According to hybrid DFT (HSE06), Ca at the In position in cubic In$_{2}$O$_{3}$ (charge +1, spin 1, on the In site with 6 O at a mean 2.18 Å, about Ci symmetry, nucleus: In with 6 O at 2.12 to 2.32 Å, 4.81 Å from the atom with the most spin, mean of 2 alike) (remark: a lower, rearranged state exists; the isotropic part lacks core polarization) has a ¹¹⁵In isotropic hyperfine constant of -29.8 MHz and a ¹¹⁵In dipolar hyperfine coupling T (A∥ = A$_{iso}$ + 2T) of 0.68 MHz. At the r²SCAN on HSE06 geometries level, Si at the Ga position paired with a Zn vacancy in monoclinic InGaZnO$_{4}$ (P2/m) (Ga and Zn ordered in rows, charge 0, spin 1/2, about C1 symmetry, nucleus: In with 6 O at 2.10 to 2.28 Å, 4.59 Å from the atom with the most spin) (remark: this charge is never the stable one; the isotropic part lacks core polarization) shows a ¹¹⁵In isotropic hyperfine constant of -29.9 MHz and a ¹¹⁵In dipolar hyperfine coupling T (A∥ = A$_{iso}$ + 2T) of 0.78 MHz.